Calculated properties

Calculations on the As–Mg complex (As_Si–Mg_Si) in 4H-carborundum (4H polytype, charge state 0, S = 1/2, both on quasi-cubic Si sites, approximately C1 symmetry) with PBEsol on HSE06 geometries yield an integrated spin density summed over all As sites of 0.00 electrons, an integrated spin density summed over all C sites of 0.88 electrons, an integrated spin density summed over all Mg sites of 0.04 electrons and an integrated spin density summed over all Si sites of 0.07 electrons.

Calculations on the S–vacancy complex (S_As–V_Ga) in cubic gallium monoarsenide (spin-1/2 center with charge -1, near-Cs symmetry) with DD-PBE0 on HSE06 geometries yield an integrated spin density summed over all As sites of 0.83 electrons, an integrated spin density summed over all Ga sites of 0.17 electrons and an integrated spin density summed over all S sites of 0.00 electrons.